Within HSE06-D3(BJ)//r2SCAN+rVV10, the etch step (*Ge)2(*GeH)SiF + HF(g) + H2O(g) → (*Ge)2SiF2 + *GeH2 + H2O(g) (HF breaking the Si-Ge dimer bond, with H2O as the proton's relay) on 2×1-reconstructed Si0.5Ge0.5(100) surface, one H per dimer atom (at a site where one Si atom starts bonded to F at 1.61, Ge at 2.38, Ge at 2.39, Ge at 2.45 Å, 1.22 nm² cell) (remark: not checked against measurements; one random arrangement of the alloy) is found to have a total co-adsorption energy of the two molecules in the initial state, negative for binding of -0.79 eV, an energy of the separated products relative to the separated reactants of -1.28 eV, a reaction energy from the separated reactants to the adsorbed products, before desorption of -1.47 eV and a desorption energy of the product molecule of 0.19 eV.

The band of the Si-Cl stretch of Cl bonded to Si (mixed with the motion of the slab's own bonds; one mode per cell) at the reacting site before the step Cl* + H* → HCl(g) (at neighbouring atoms of two dimers in one row (Si-Cl and Sn-H)) on otherwise clean Si(001)-(2×1) surface (2.4 nm² cell) was studied in rev-vdW-DF2, where its average length of the stretching bonds equals 2.093 Å.

Within LAK on r2SCAN geometries, an H atom (of a hydroxyl; nearest O at 0.977 and 1.92 Å; its O has Zn at 2.09 Å (which has 4 O), In at 2.28 Å (6 O), In at 2.52 Å (6 O)) at interstitial H (charge +1; as a hydroxyl; nearest metals Zn at 2.4 Å, Zn at 2.6 Å, In at 2.7 Å, Ga at 3.0 Å and In at 3.0 Å) in amorphous InGaZnO4 (cooled at 270 K/ps) (remark: such values missed their lab check, which had only other elements; a learned potential made the glass; includes a lasting rearrangement of the glass) is found to have a ²H C_Q of 0.260 MHz and an asymmetry parameter η of the electric field gradient tensor of 0.07.

Within transition-state theory on optB88-vdW//r2SCAN+rVV10, Si3H8 adsorbed on amorphous SiO2 with 4.1×10¹⁴ OH/cm² (1.45 nm² cell, gas at 10 Pa) (remark: not checked against measurements; one patch of a glass that a learned potential made; the slab has a lower form) is found to have a log10 of the equilibrium fractional coverage by the intact molecule at 250 °C, ignoring reactions of -5.2.

Within harmonic transition-state theory on r2SCAN+rVV10//rev-vdW-DF2, the reaction CCHC* → CHC* + C* on Ru(0001) precovered with 3.9 CN per nm² (1.02 nm² cell) (remark: the same calculation in rev-vdW-DF2 missed its lab check on clean surfaces' barriers; the layer rearranges into a higher form than its reference, and a lower one may exist) is found to have a log₁₀ of the forward rate constant kf (s⁻¹) at 200 °C of 2.2, a log₁₀ of the forward rate constant kf (s⁻¹) at 300 °C of 4.2 and a log₁₀ of the forward rate constant kf (s⁻¹) at 400 °C of 5.6.

Within DFT-PBEsol, Y on Co's site in hcp Co in P63/mmc (remark: the same calculation in RPBE missed its lab check) is found to have a V_rel of 12.2 Å³, a strain derivative of the formation energy under tensile biaxial strain in the (001) plane of -238 meV/% and a strain coefficient of the formation energy for uniaxial stress along [100], tension positive of -70 meV/%.

Al(NMe2)3 adsorbed on bare cubic TaN(100), distorted (coverage 0.65 per nm², intact) was studied in r2SCAN+rVV10 (remark: the thin slab distorts; the surface is metastable, as it has a lower form), where its shortest N-Ta bond length between adsorbate and surface equals 2.30 Å, its shortest Al-N bond length between adsorbate and surface equals 1.85 Å, its largest change in Al-N bond length on adsorption equals 0.154 Å and its largest change in C-N bond length on adsorption equals 0.032 Å.

Within RPBE//r2SCAN+rVV10, the ligand transfer F* + B(CH3)3 → CH3* + BF(CH3)2, which hands CH3 to a top Hf atom (originally bonded to 5 F and 3 O) on fluorinated (-111)-oriented slab of monoclinic HfO2 with 18.3 × 10¹⁴ fluorine atoms per cm² (1.31 nm² cell) (remark: r2SCAN+rVV10 missed its lab check on barriers; the starting site has a lower form; the surface is metastable, as it has a lower form) is found to have a reaction barrier with respect to the adsorbed reactant of 1.69 eV, an energy of the transition state relative to the isolated reactants of 1.98 eV, a reverse barrier from the adsorbed products of 0.34 eV and an overall barrier including desorption (largest rise from any state to a later one) of 1.98 eV.

Ta_Sn in rutile SnO2 was studied in r2SCAN with HSE06 band edges + a hydrogenic model with r2SCAN's band mass (remark: spin-orbit coupling matters here, and is left out; less sure for a partly filled d or f shell; the host's gap may be too narrow; this method missed its lab check), where its charge-state transition level (+1/0) referenced to the VBM equals 2.83 eV and its charge-state transition level (+1/0) under the CBM equals 0.02 eV.

Within a mean-field microkinetic model on rev-vdW-DF2 (worse than guessing on published processes), thermal ALD of TiAl on Al-terminated γ-TiAl(110) from Ti(CH3CH(CH3)O)4, then Al(CH3)3 (doses: 10 Pa for 2 s then 100 Pa for 10 s, with 5 s purges) (remark: this model missed its lab check; the model has no sink for the precursor's carbon, so any that stays limits growth; saturation is unsure, as dense layers rebuild the surface; no growth of TiAl, with solid TiC favoured; that may be false, as this functional puts deposition too far uphill; not yet steady) is found to have a net Al atom uptake per ALD cycle at 200 °C of 0.021 atoms/nm² and a net Ti atom uptake per ALD cycle at 200 °C of 0.015 atoms/nm².